First-principles data

r2SCAN predicts that a Cu–Li defect pair (Cu<sub>Zn</sub>–Li<sub>i</sub>) in zincite (ZnO) (q = +1, point group C1) has a defect bond length d_Li-O (shortest) of 1.876 Å and a net integrated spin magnetization of 1 Bohr magnetons.